Simulation summary

- HNMe2 adsorbed on bare amorphous HfO2, molecularly adsorbed at 0.84 per nm²: r²SCAN+rVV10 (remark: one small patch, and a learned potential made the glass) Bader charge on the adsorbate (net, positive for electron loss) 0.11 e, adsorbate-induced shift of the vacuum level -0.83 eV
- CH3NCH2/Si-terminated Mo3Si(110) with an O precoverage of 11.8 nm⁻², 1.35 nm² of surface per periodic cell: rev-vdW-DF2 (remark: the surface itself rearranges; the layer rearranges into a higher form than its reference, and a lower one may exist; the layer has a lower arrangement that the search missed) Bader charge on the adsorbate (net) -1.20 e, adsorption-induced work function change -0.47 eV, highest-frequency harmonic mode of the adsorbate 3052 1/cm
- PH3 adsorbed on hydroxylated α-Al2O3(0001), with 5.1 terminal OH and 5.1 bridging OH per nm², coverage 0.73 per nm², intact: r²SCAN+rVV10 Bader charge on the adsorbate (net, positive for electron loss) 0.06 e, adsorbate-induced shift of the vacuum level -0.23 eV
- SiMe3(NHSiMe3) adsorbed on bare β-Si3N4(0001), coverage 0.67 per nm², intact: r²SCAN+rVV10 (remark: the surface is metastable, as it has a lower form; at best metastable, as a reacted form is lower in r2SCAN+rVV10) Bader charge on the adsorbate (net, positive for electron loss) 0.05 e, adsorbate-induced shift of the vacuum level -1.31 eV
- COOH on (CH3)3CN-precovered Mo(321) (3.0 (CH3)3CN/nm²), 1.67 nm² of surface per periodic cell: rev-vdW-DF2 (remark: the layer rearranges into a lower form than its reference; the search may have missed a lower arrangement of the layer) Bader charge on the adsorbate (net) -1.18 e, adsorption-induced work function change -0.04 eV, highest-frequency harmonic mode of the adsorbate 3506 1/cm
- OH adsorbed on bare zinc-blende ZnS(110), coverage 0.82 per nm², intact: r²SCAN+rVV10 (remark: the gap nearly closes, so it's sensitive to the cell and method) Bader charge on the adsorbate (net, positive for electron loss) -0.64 e, adsorbate-induced shift of the vacuum level 0.12 eV, absolute net spin population of the adsorbate from Hirshfeld analysis 0.04 μB
- H atom adsorbed on the Rh(100) surface: rev-vdW-DF2 Bader charge on the adsorbate (net) -0.16 e, ΔΦ upon adsorption (1 adsorbate per 1.16 nm²) 0.04 eV, highest-frequency harmonic mode of the adsorbate 1284 1/cm
- CH3 adsorbed on Al/Ni-terminated NiAl(110) precovered with 2.4 dmap per nm², 1.64 nm² cell, dmap: 1-dimethylamino-2-propoxide: rev-vdW-DF2 (remark: the layer rearranges into a lower form than its reference) Bader charge on the adsorbate (net) -0.62 e, adsorption-induced work function change -0.04 eV, highest-frequency harmonic mode of the adsorbate 2911 1/cm